1. hexagonal Ge1 Mn2 [P6_3/mmc, No. 194]: r2SCAN+DMFT at 600 K with a fixed double counting, paramagnetic paramagnet's gap by DMFT 0.0 eV, largest instantaneous local moment along one axis by DMFT 3.51 μB, paramagnet's largest lasting local moment along one axis by DMFT 3.30 μB
2. 1T-chromium disulfide, double counting: fixed, bands: r2scan, kelvin: 600: r2SCAN+DMFT at 600 K with a fixed double counting, paramagnetic paramagnet's gap by DMFT 0.0 eV, lasting local moment by DMFT 2.29 μB, instantaneous local moment by DMFT 2.79 μB
3. NaMgAs [P4/nmm]: DFT-r2SCAN bulk modulus 37 GPa
4. monoclinic Ag1 Fe2 Na1 S4 [P2_1, No. 4]: DFT-r2SCAN largest atomic moment 3.41 μB, magnetisation 0.00 T, lead of parallel spins over the best other order -518 meV per magnetic atom
5. orthorhombic In1 N5 Zr3 [Cmcm, No. 63]: DFT-r2SCAN volume 12.4 Å³ per atom
6. hexagonal Cd3 Co1 Cr8 S16(10-12) surface [P6_3mc, No. 186]: DFT-r2SCAN (remark: may be polar) surface energy 0.90 J/m²
7. rhombohedral Ba1 Cu3 [R-3m, No. 166]: the learned potential PET-MAD, at its own relaxed structure and not DFT's volume in a learned potential, at its own relaxed structure 21.23 Å³ per atom, formation energy in a learned potential, at its own relaxed structures -0.039 eV per atom, energy above rivals in a learned potential, at its own relaxed structures -3 meV per atom
8. orthorhombic As1 Mn1 Ti1 [Pnma, No. 62]: DFT-r2SCAN volume 14.6 Å³ per atom
9. Cr2Bi3 [P21/c]: r2SCAN+rVV10 largest atomic moment 3.31 μB, magnetisation 0.01 T, size of the spin polarisation at Fermi level 12 %
10. tetragonal B2 Cr5 [P4/mbm, No. 127]: DFT-r2SCAN largest atomic moment 2.46 μB, magnetisation 0.28 T, size of the spin polarisation at Fermi level 1 %
11. FePtInO5 [Cm]: r2SCAN+U largest atomic moment 3.98 μB, magnetisation 0.00 T, lead of parallel spins over the best other order -119 meV per magnetic atom
12. monoclinic H12 O12 Sc1 Y3 [Pm, No. 6]: r2SCAN+rVV10 formation energy -2.11 eV per atom
13. cubic Ni1 Pd6 Te1 [Fm-3m, No. 225]: DFT-PBEsol shear modulus 39 GPa, Young's modulus 109 GPa
14. tetragonal Al2 Si2 Sn1 [I4_1/amd, No. 141]: DFT-r2SCAN volume 24.4 Å³ per atom
15. cubic La4 Nb6 O19 [I23, No. 197]: a learned potential, on a structure that the potential relaxed and DFT didn't volume by a learned potential, on a structure that it relaxed and DFT didn't 12.76 Å³ per atom, formation energy by a learned potential, on a structure that it relaxed and DFT didn't -3.195 eV per atom, energy above rivals by a learned potential, on a structure that it relaxed and DFT didn't 100 meV per atom
16. monoclinic Au2 O5 Pt2 Zr1 [C2/m, No. 12]: DFT-r2SCAN largest atomic moment 0.44 μB, magnetisation 0.00 T, lead of parallel spins over the best other order -6 meV per magnetic atom
17. tetragonal Mg2 N3 Nb1 [I4/m, No. 87]: DFT-r2SCAN calculated band gap 2.81 eV
18. V3CN2 [P63/mmc]: DFT-r2SCAN volume 8.8 Å³ per atom
19. orthorhombic As3 Sc3 Sr1 [Cmcm, No. 63]: DFT-r2SCAN volume 23.6 Å³ per atom
20. tetragonal F5 Mo1 Zn1 [I-4, No. 82]: r2SCAN+U density 4.29 g/cm³
21. rhombohedral Al1 Sn1 Te1 [R-3m, No. 166]: HSE06 with spin-orbit coupling calculated band gap 0.09 eV
22. monoclinic Al2 O5 Sn1 Zn1 [P2_1, No. 4]: r2SCAN+rVV10 density 4.34 g/cm³, energy above competing phases 195 meV/atom, cohesive energy 5.41 eV/atom
23. monoclinic Cu3 O8 Ta1 Ti2 [P2/m, No. 10]: DFT-r2SCAN volume 12.8 Å³ per atom
24. Y2BeO4 [Pnma]: DFT-r2SCAN shear modulus 64 GPa, Young's modulus 163 GPa
25. trigonal Gd1 O4 Zn3 [P-3m1, No. 164]: DFT-r2SCAN (remark: the magnetic order is undecided) net magnetic moment 0.00 μB per atom
26. LiAlTe2 [I-42d]: G0W0 with the Wannier-Mott model (from r2SCAN) (remark: with the binding by the Wannier-Mott model) calculated optical gap by G0W0 and the Bethe-Salpeter equation 3.70 eV
27. monoclinic Li12 Mn1 O7 [C2, No. 5]: r2SCAN+U bulk modulus 85 GPa
28. orthorhombic Lu1 N3 Re1 [Pnma, No. 62], compare: mixture: DFT (LDA) volume in LDA 10.79 Å³ per atom, formation energy in LDA -1.044 eV per atom
29. cubic Ba1 Na2 O4 Si1 [P2_13, No. 198]: DFT-r2SCAN net magnetic moment 0.00 μB per atom
30. WN2 [P42nm], no spin: DFT-r2SCAN density 9.99 g/cm³, cohesive energy 6.19 eV/atom [experimental value: WN2 (phase not stated): density 7.7 g/cm³ (298 K)]
31. monoclinic Br2 I3 La2 [P2_1/m, No. 11]: r2SCAN+D4 formation energy -1.94 eV per atom
32. hexagonal La1 Sc3 Si3 [P6_3/mmc, No. 194]: DFT-r2SCAN formation energy -0.58 eV per atom